Simulation summary

Task: estimate the MACE-MPA-0 (machine-learned potential) result for carbon incorporated on the nitrogen sublattice (next to 1 In and 5 Sc) in monoclinic GaInSc4N6 (No. 6) (1 in 12).
Answer: energy of substitution 2.90 eV

Task: estimate the DFT (r2SCAN) result for a neutral vacancy on the phosphorus sublattice in orthorhombic IrMgP (No. 62) (24-atom cell).
Answer: average DOS within approximately ±0.4 eV of the Fermi level 0.247 states/eV per atom

Task: estimate the AM05 result for rhodium incorporated on the aluminum sublattice in NiAs-type AlP (No. 194) (1 in 24).
Answer: average DOS within approximately ±0.4 eV of the Fermi level 0.176 states/eV per atom

Task: estimate the hybrid DFT (HSE06) result for the (10-10) surface of hexagonal Zn6AgPd2 (No. 189) (12.8 Å film).
Answer: average DOS within approximately ±0.2 eV of the Fermi level 0.271 states/eV per atom

Q: What does r2SCAN+SOC give for the (11-20) surface of SrPtAs (P-6m2) (8.5 Å film)?
A: The electron work function is 3.61 eV.

Task: estimate the MS1 result for the (110) surface of tetragonal Mo3Nb2 (No. 123) (9.0 Å film) (remark: doubtful: it includes the strain energy of another functional's geometry).
Answer: surface energy 2.79 J m⁻²

Task: estimate the vdW-DF2 result for a neutral vacancy on the ruthenium sublattice in monoclinic RuSc2LiO6 (No. 14) (40-atom cell) (remark: not the ground state).
Answer: cell spin magnetic moment 4 Bohr magnetons and largest local spin magnetic moment μ_spin 1.251 Bohr magnetons

Task: estimate the WC result for a neutral vacancy on the arsenic sublattice (next to 3 Ga and 1 In) in triclinic Ga4In3As2Sb5 (No. 1) (28-atom cell).
Answer: calculated E_gap (HOMO-LUMO) 0.000 eV

Q: What does AM05 give for sodium incorporated on the silver sublattice in monoclinic CuAgFeO4 (No. 15) (1 in 4)?
A: The average DOS within approximately ±0.4 eV of the Fermi level is 0.501 states/eV per atom, the DOS spin polarization near EF is -35.75 %, the cell spin magnetic moment is 7.988 Bohr magnetons and the largest local spin magnetic moment μ_spin is 1.942 Bohr magnetons.

Q: What does DFT (LDA) give for vanadium incorporated on the zirconium sublattice in orthorhombic ZrLi2K2Te4 (No. 21) (1 in 4)?
A: The calculated E_gap (HOMO-LUMO) is 0.053 eV.

Task: estimate the DFT (r2SCAN) result for germanium incorporated on the antimony sublattice in orthorhombic Li4K2AsSb (No. 25) (1 in 4).
Answer: lattice parameter a 4.539 Å, b 6.873 Å, c 6.468 Å, average bond length at the dopant site (6 nearest neighbors) 2.690 Å and volume change per atom -0.901 %

Task: estimate the r2SCAN+rVV10 result for orthorhombic GaAu2Mn (No. 47).
Answer: average DOS within approximately ±0.4 eV of the Fermi level 0.370 states/eV per atom and largest local spin magnetic moment μ_spin 4.240 Bohr magnetons

Task: estimate the hybrid DFT (HSE06) result for a (010)-oriented film of Fe2P2O7 (about 12 Å thick, with Cr for the outermost Fe).
Answer: largest local spin magnetic moment μ_spin 3.566 Bohr magnetons

Task: estimate the rVV10 result for an isolated sheet of trigonal ordered GaSe0.5S0.5 (No. 164) (3 layers) (remark: doubtful).
Answer: conduction band minimum below the vacuum level 3.96 eV

Task: estimate the DFT (r2SCAN) result for the (10-10) surface of cubic YPo (No. 225) (5.1 Å film).
Answer: surface energy 0.31 J m⁻²

Q: What does vdW-DF give for the (11-20) surface of rhombohedral Al2IrLa (No. 160) (4.4 Å film)?
A: The electron work function is 2.55 eV.

Task: estimate the HSE12s result for tetragonal Sc2SbTe (No. 123) (remark: doubtful).
Answer: average DOS within approximately ±0.4 eV of the Fermi level 0.381 states/eV per atom

Q: What does DFT (r2SCAN) give for triclinic ordered Sn0.3125Ge0.3125Si0.375 (No. 1)?
A: The calculated E_gap (HOMO-LUMO) is 0.000 eV.

Task: estimate the DFT (r2SCAN) result for Ta3Mn7FeAl (P3m1).
Answer: average DOS within approximately ±0.4 eV of the Fermi level 0.861 states/eV per atom, DOS spin polarization near EF 28.20 % and largest local spin magnetic moment μ_spin 1.905 Bohr magnetons

Task: estimate the DFT-PBEsol result for copper incorporated on the nickel sublattice in L12 SnNi3 (1 in 24).
Answer: energy of substitution 0.17 eV

Q: What does HSE12 give for an isolated sheet of triclinic YAsS4 (No. 2) (1 layer)?
A: The calculated minimum vertical band gap is 3.215 eV.

Task: estimate the hybrid DFT (HSE06) result for the (110) surface of cubic TlHgKTe (No. 216) (5.7 Å film) (remark: doubtful: the cells may differ in a second way, such as a distortion that only some of them made, so their differences needn't come from the stated change).
Answer: IP 3.99 eV

Q: What does MN15 give for silicon incorporated on the antimony sublattice (site 4 of 5) in trigonal InSb5Te9 (No. 156) (6.67% Si) (remark: doubtful)?
A: The calculated width of the largest electronic gap close to EF is 0.229 eV, the calculated E_gap (HOMO-LUMO) is 0.000 eV, the cell spin magnetic moment is 0.500 Bohr magnetons and the largest local spin magnetic moment μ_spin is 0.039 Bohr magnetons.

Q: What does DFT (r2SCAN) give for aluminum incorporated on the silicon sublattice (next to 3 Ge and 1 Si) in monoclinic ordered Ge0.75Si0.25 (No. 5) (1 in 6)?
A: The lattice parameter a is 8.365 Å, the b is 8.355 Å, the c is 6.982 Å, the average bond length at the dopant site (4 nearest neighbors) is 2.498 Å and the volume change per atom is 0.881 %.

Task: estimate the DFT (r2SCAN) result for the (110) surface of tetragonal Pd4Cr (No. 87) (4.3 Å film) (remark: not the ground state).
Answer: average DOS within approximately ±0.2 eV of the Fermi level 0.945 states/eV per atom, DOS spin polarization near EF 54.36 % and largest local spin magnetic moment μ_spin 3.422 Bohr magnetons

Task: estimate the BEEF-vdW result for orthorhombic Ni2CuCo3Mn2 (No. 69) (remark: doubtful).
Answer: formation energy from the elements 0.03 eV per atom

Task: estimate the DFT-PBEsol result for ScHfZn2 (Fm-3m) (remark: without LO-TO splitting).
Answer: top zone-centre optical mode 229 cm⁻¹

Q: What does DFT-PBEsol give for the (100) surface of tetragonal Al3Ir (No. 136) (16.3 Å film)?
A: The average DOS within approximately ±0.2 eV of the Fermi level is 0.400 states/eV per atom.

Task: estimate the r2SCAN+rVV10+SOC result for a neutral Se-on-S antisite (next to 3 Ta) in Hf2TaS2Se4 (P3m1) (36-atom cell).
Answer: average DOS within approximately ±0.4 eV of the Fermi level 0.266 states/eV per atom

Q: What does OFR2 give for a sheet of HfSn2S6 (P-31m) (3 layers)?
A: The calculated minimum vertical band gap is 1.112 eV.

Q: What does MACE-MPA-0+D3(BJ) (machine-learned potential) give for a neutral O interstitial in SiP2O7 (P21/c) (40-atom cell, from the pure elements)?
A: The defect formation energy is 2.94 eV.

Q: What does hybrid DFT (HSE06) give for chlorine incorporated on the selenium sublattice (site 3 of 6) in triclinic Ge8SSe6Te (No. 1) (1 in 12)?
A: The calculated width of the largest electronic gap close to EF is 0.723 eV and the calculated E_gap (HOMO-LUMO) is 0.000 eV.